{"compound": "Be₁₂Pd", "space_group": "#139", "system": "neutral hydrogen interstitial, Be-rich case, periodic cell with 52 atoms", "method": "vdW-DF-cx", "remark": "doubtful: it includes the strain energy of another functional's geometry", "defect formation energy [eV]": 1.15}
{"compound": "CuHgO₂", "space_group": "#12", "method": "PBEsol", "DOS within ~0.2 eV of E_F [states/eV per atom]": 0.361, "mean carrier speed at the Fermi energy [10⁵ m/s]": 3.032, "spin polarisation near the Fermi level [%]": -25.60, "max. atomic spin moment m_s [μB]": 0.233}